Simulation summary

r²SCAN ΔSCF on r²SCAN+rVV10 geometries gives a Cl atom (in Cl2OW; bonded to W) of reacted WOCl4 (split into Cl2OW (on Al and O) and 2 × Cl (on Al)) on bare α-Al₂O₃ (0001) substrate (coverage 0.73 × 10¹⁴ cm⁻²) (remark: not checked against measurements; other products may be lower; less sure, as electrons probably drifted into a level that the hole pulls down) a Cl 2p3/2 binding energy shift relative to Cl bonded to W in gas-phase WOCl₄ of -1.66 eV and a Cl 2p3/2 core-level shift minus its initial-state part, relative to Cl bonded to W in gas-phase WOCl₄ of -0.79 eV.
r²SCAN ΔSCF on r²SCAN+rVV10 geometries predicts that a Cl atom (in ClSi; bonded to Si) of reacted Si2Cl6 (split into ClSi (on Ta), 5 × Cl (on Ta) and Si (on Ta)) on bare Ta(110) surface (coverage 0.81 × 10¹⁴ cm⁻²) (remark: not checked against measurements; other products may be lower) has a BE(Cl 2p3/2) + Φ(adsorbate-free surface) − BE(Cl 2p3/2, Cl bonded to Si in Si₂Cl₆ gas) of -2.81 eV, a Cl 2p3/2 BE shift, initial-state part (adsorbate-free surface WF added, reference: Cl bonded to Si in gas-phase Si₂Cl₆) of -0.52 eV and a Cl 2p3/2 BE shift due to final-state effects, referenced to Cl bound to Si in Si₂Cl₆ vapor (WF of the adsorbate-free surface added to the BE) of -2.29 eV.